Calculated properties

Formula  Space group  Case  Functional  Remark  Result
2H-WSe$_2$  P6$_3$/mmc  pair made of hydrogen at an interstitial site and hydrogen at an interstitial site, 2H polytype, at the measured lattice, charge 0, Ci but nearly C2h symmetry, local vibrational mode: the highest of 5, mainly a stretch of H-H  r²SCAN  -  Δω$_{harm}$ (H → D at both defect H atoms) -1216.3 cm⁻¹; harmonic isotopic frequency ratio ω_H/ω$_D$ (D substituted at both H sites of the defect) 1.414
amorphous SiO$_2$ with 4.1 OH/nm²  -  reaction O-H* + O-Hf(NEt2)3* → (O)2Hf(NEt2)2* + HNEt2 (later ligand exchange; following O-H* + Hf(NEt2)4 → O-Hf(NEt2)3* + HNEt2; the grafted Hf is bonded to one O of the surface), 1.45 nm² slab cell  transition-state theory on HSE06-D3(BJ)//r²SCAN+rVV10  r2SCAN+rVV10 missed its lab check on barriers; may be largely strain; one patch of a glass that a learned potential made  log₁₀ of the first-order rate constant for barrier crossing at 100 °C, in s⁻¹ 10.5; log₁₀ of the first-order rate constant for barrier crossing at 200 °C, in s⁻¹ 10.9; log₁₀ of the first-order rate constant for barrier crossing at 300 °C, in s⁻¹ 11.2; log₁₀ of the first-order rate constant for barrier crossing at 400 °C, in s⁻¹ 11.4
gaseous Si(O)MeCl  -  name: chloro(methyl)oxosilicon  binary-encounter-Bethe (BEB) theory on Hartree-Fock orbitals with an ωB97M-V threshold  not checked against measurements  total EI cross section (100 eV) 9.51 Å²; total EI cross section (200 eV) 7.63 Å²; total EI cross section (500 eV) 4.50 Å²; total EI cross section (1000 eV) 2.73 Å²
an isolated pair of neutral Ni and Ta atoms  -  lowest electronic state found, relative to the separate atoms  scalar-relativistic Hartree-Fock  not checked against measurements; lacks spin-orbit coupling, which matters here  interaction energy at a separation of 1 Å 136.4 eV; interaction energy at a separation of 1.1 Å 83.23 eV; interaction energy at a separation of 1.2 Å 51.71 eV; interaction energy at a separation of 1.3 Å 32.94 eV; interaction energy at a separation of 1.4 Å 21.71 eV; interaction energy at a separation of 1.5 Å 15.00 eV
GaAs (F-43m) at 6.25% C occupancy of the Ga site (1.4×10²¹ C atoms per cm³)  -  periodic dopants in the neutral charge state, lattice vectors of the r2SCAN-relaxed undoped host, spin-orbit effects omitted  HSE06 on r²SCAN geometries  not checked against measurements; its carriers are neither clearly free nor bound; the conduction band edge is ill-defined  change in energy on doping of the lowest component of the split majority-spin conduction band edge -0.916 eV; fraction of the majority-spin conduction-band-edge spectral weight in the lowest of its split levels 55 %; change in energy on doping of the second-lowest component of the split majority-spin conduction band edge 0.716 eV; spectral weight of the second-lowest level into which the conduction band edge splits (majority spin) 37 %
amorphous Al2O3 with 7.2 F per nm²  -  ligand transfer F* + SiCl2(CH3)2 → Cl* + SiFCl(CH3)2, which hands Cl to a top Al atom (originally bonded to 2 O and 2 F), 1.11 nm² cell  transition-state theory on ωB97M-V//r²SCAN+rVV10  r2SCAN+rVV10 missed its lab check on barriers; one patch of a glass that a learned potential made; the barrier may be largely the molecule's release from another site; the surface is metastable, as it has a lower form  log10 r (r in s⁻¹ per free site) from the gas phase at 1 Torr, 150 °C -1.3; log10 r (r in s⁻¹ per free site) from the gas phase at 1 Torr, 250 °C -1.0; log10 r (r in s⁻¹ per free site) from the gas phase at 1 Torr, 350 °C -0.9; log10 of the surface reaction rate constant in s⁻¹ at 150 °C, from the adsorbed state 2.3; log10 of the surface reaction rate constant in s⁻¹ at 250 °C, from the adsorbed state 4.1; log10 of the surface reaction rate constant in s⁻¹ at 350 °C, from the adsorbed state 5.3
clean Cu$_2$O(111) slab  -  surface O atom (bonded to H and 3 Cu; 0.1 Å below the adsorbate-free surface's top heavy atom) beside reacted HCl (split into Cl (on Cu) and H (on O)), adsorbate coverage of 0.81 per nm²  PBEsol ΔSCF on r²SCAN+rVV10 geometries  its lab check passed, but had no case like this; another termination may be more stable; the surface is metastable, as it has a lower form; includes a rearrangement of the slab; other products may be lower  O 1s core ionization energy (relative to the vacuum level of the surface with no adsorbate, calibrated using one experimental peak) 538.03 eV; XPS chemical shift of O 1s from the substrate component 2.02 eV
dissociative electron ionisation of isolated Sn(OAc)$_2$ (products: Sn(OAc), rearranged OAc⁺, 2 e⁻)  -  -  PBE0-D3(BJ)//ωB97X-D3(BJ)  not checked against measurements  thermochemical reaction threshold ΔE(0 K) 11.85 eV
a shorted capacitor of polar (Pca21) Hf0.5Zr0.5O2 (001) between Si-ended CoSi2(001) electrodes  -  10 cation planes thick, ordered alloy, fluorite-type CoSi2 strained to fit the film, abrupt single-domain model, polarization counted from cubic fluorite, planes counted from the interface that the polarization points away from  r²SCAN+rVV10  not checked against measurements; the electrode is strained by up to 5.1%  cation ⟨q$_{Bader}$⟩ in cation layer 1 2.59 e; cation ⟨q$_{Bader}$⟩ in cation layer 2 2.67 e; cation ⟨q$_{Bader}$⟩ in cation layer 3 2.67 e; cation ⟨q$_{Bader}$⟩ in cation layer 4 2.67 e; cation ⟨q$_{Bader}$⟩ in cation layer 5 2.67 e; cation ⟨q$_{Bader}$⟩ in cation layer 6 2.67 e
monoclinic ZrO$_2$, space group P21/c, with Si substituted on 6.25% of the cation sublattice  -  in-plane cell vectors of the polar phase's (111) plane scaled by 0% biaxial strain, own orientation of lowest energy, one special quasi-random Zr$_{30}$Si$_2$O$_{64}$ cell  HSE06 on r²SCAN+rVV10 geometries  not checked against measurements; the monoclinic phase is strongly distorted  total energy relative to the ferroelectric orthorhombic (Pca2_1) film 5.4 meV per formula unit
clean Co(0001) surface  -  reaction Ta(NMe2)5 → C10H29N5Ta* + H* (by C-H scission; Ta(NMe2)5 = pentakis(dimethylamido)tantalum), lateral cell area: 0.84 nm²  RPBE//r²SCAN+rVV10  not checked against measurements  annealed-surface reaction energy, separated reactants to adsorbed products 1.37 eV
amorphous InGaZnO$_4$ with a low mass density of 4.75 g cm⁻³  -  Zn atom (neighbours O at 1.90, 1.91, 1.92 and 2.21 Å; nearest metal Zn at 2.91 Å), pristine structure from quench run 2  HSE06 ΔSCF on r²SCAN geometries  not checked against measurements; a learned potential made the glass  ΔBE(Zn 2p) relative to the Zn mean in the defect-free film -0.24 eV
one Sb atom on free-standing monolayer h-BN with a single B vacancy whose 3 rim atoms are replaced by O  -  -  rev-vdW-DF2 on r²SCAN+rVV10 geometries  not checked against measurements; assumes that the spin changes freely  penetration barrier through the sheet from the landing site 4.84 eV
adsorbed O atom on suspended single-layer penta-PdSe$_2$  -  -  rev-vdW-DF2  not checked against measurements  binding energy of the free neutral atom to the sheet (positive if bound) 3.52 eV
Al-doped polar orthorhombic HfO$_2$ (Pca2₁) with Al on 6.25% of cation sites and charge-compensating vacancies on 1.56% of O sites  -  in-plane cell vectors of the polar phase's (001) plane scaled by +2% biaxial strain, own orientation of lowest energy, one special quasi-random Hf$_{30}$Al$_2$O$_{63}$ cell  r²SCAN+rVV10  -  cell volume divided by the number of cation sites 33.57 Å3; in-plane film stress, averaged over the two in-plane directions (tensile > 0) 5.5 GPa
transformation of HF plus Zr(OH)$_3$(OZrF$_3$) into ZrF$_4$ plus Zr(OH)$_4$ under aqueous conditions  -  1 M in pure H2O, no dissociation, no explicit solvent waters  ωB97M-V/SMD//B3LYP-D4  checked against only a few measurements; the continuum hydrates HF too weakly  Gibbs free energy of reaction at 25 °C -32.4 kJ/mol; electronic energy change of the reaction -16.4 kJ/mol